Computed values

Task: estimate the r2SCAN+rVV10 result for polar orthorhombic (Pca21) Hf0.5Zr0.5O2 with Ca on 6.25% of the cation sites and compensating vacancies on 3.12% of the O sites (clamped to the polar phase's (001) plane at -2% biaxial strain, in its own lowest orientation, one quasi-random Hf15Zr15Ca2O62 cell).
Answer: effective coordination number (ECN) of Ca 5.9, mean bond distance of Ca to its bonded neighbours 2.307 angstrom, effective coordination number (ECN) of Hf 6.6, mean bond distance of Hf to its bonded neighbours 2.122 angstrom, effective coordination number (ECN) of Zr 6.5 and mean bond distance of Zr to its bonded neighbours 2.135 angstrom